Simulation summary

## (2×1) Si0.5Ge0.5(100) with one hydrogen atom chemisorbed on each atom of the surface dimers, etch step (*Ge)(*Si)(*SiH)GeF + HF(g) → (*Ge)(*SiH)GeF2 + *SiH (HF breaking the Ge-Si back bond), reacting Ge (pre-reaction bonds Ge–F 1.77, Ge–Si 2.40/2.46, Ge–Ge 2.44 Å), 2.40 Å bond broken, 1.22 nm² slab cell
r2SCAN+rVV10 results
remark: one random arrangement of the alloy
length of the newly formed Ge–F bond in the product: 1.75 Å
length of the newly formed Si–H bond in the product: 1.49 Å

## dimerized Ge(100)-(2×1) with one terminal Ge-F bond per dimer atom, etch step (*Ge)GeF3 + F2(g) → *GeF + GeF4(g) (F2 breaking the last Ge-Ge back bond; once the site has reacted with 2 F2), simulation box with 1.28 nm² in-plane area
r2SCAN+rVV10 results
remark: may include the relief of strain in an etched pit
length of the newly formed Ge–F bond in the product: 1.76 Å